DFT results

Within HISS, Cl-doped amorphous In-Zn-O (one Cl_O, In:Zn = 1:2) (O site, first shell in the undefected cell: 2 Zn at 1.96, 2.03 Å + 2 In at 2.06, 2.46 Å) (remark: a learned potential made the glass; not checked against measurements; one site in one model; includes a lasting rearrangement of the glass) is found to have a Fermi level, counted upwards from the conduction band minimum, at which the ion takes two electrons and parts into a neutral O vacancy and a distant ion (charge +1) of 0.19 eV.
one Cl atom replacing one O atom in a-Ga₂O₃ (on a threefold-coordinated O site with Ga neighbors at 1.81, 1.87 and 1.92 Å in the pristine host) was studied in DD-PBE0 (remark: a learned potential made the glass; not checked against measurements; one site in one model), where its Fermi level, counted upwards from the conduction band minimum, at which the ion takes two electrons and parts into a neutral O vacancy and a distant ion (charge +1) equals -1.19 eV.
a-InGaZnO (In:Ga:Zn = 2:3:1) with one O atom replaced by Cl (O site originally coordinated by Ga (1.83 Å) and two In (2.01 and 2.33 Å)) was studied in HISS (remark: a learned potential made the glass; not checked against measurements; one site in one model), where its Fermi level, counted upwards from the conduction band minimum, at which the ion takes two electrons and parts into a neutral O vacancy and a distant ion (charge +1) equals -0.63 eV.
the F_O defect in amorphous InGaZnO₄ with a low mass density of 5.24 g cm⁻³ (on a threefold-coordinated O site with Ga (1.80, 1.87 Å) and Zn (1.95 Å) neighbors in the pristine host) was studied in HSE06 (relaxed in HSE06) (remark: a learned potential made the glass; not checked against measurements; one site in one model; may include the glass's own relaxation), where its Fermi level, counted upwards from the conduction band minimum, at which the ion takes two electrons and parts into a neutral O vacancy and a distant ion (charge +1) equals 0.27 eV.
F-doped amorphous Ga-Zn-O (one F_O, Ga:Zn = 1:1) (on a threefold-coordinated O site with Ga (1.85, 1.89 Å) and Zn (1.97 Å) neighbors in the pristine host) was studied in DD-PBE0 (remark: a learned potential made the glass; not checked against measurements; one site in one model; a lower form exists), where its Fermi level, counted upwards from the conduction band minimum, at which the ion takes two electrons and parts into a neutral O vacancy and a distant ion (charge +1) equals -0.30 eV.
Within r2SCAN, a-InGaZnO (In:Ga:Zn = 1:1:2) with one O atom replaced by Cl (per-site values, averaged) (remark: a learned potential made the glass; not checked against measurements; the sites that gave a value needn't be typical) is found to have a Fermi level, counted upwards from the conduction band minimum, at which the ion takes two electrons and parts into a neutral O vacancy and a distant ion (charge +1) of 0.56 eV.
a-InGaZnO (In:Ga:Zn = 1:1:4) with one O atom replaced by F (O site with Ga–O = 1.84 Å, Zn–O = 1.99, 2.25 Å and In–O = 2.18 Å before defect formation) was studied in HSE06 (remark: a learned potential made the glass; not checked against measurements; one site in one model), where its Fermi level, counted upwards from the conduction band minimum, at which the ion takes two electrons and parts into a neutral O vacancy and a distant ion (charge +1) equals 0.47 eV.